First-principles data

According to BLYP, AsPS6Zr (Pm, No. 6) (remark: doubtful: it includes the strain energy of another functional's geometry) has an enthalpy of mixing ΔH_mix from the P42/m end members ZrP2S6 and ZrAs2S6 of 0.774 meV per atom.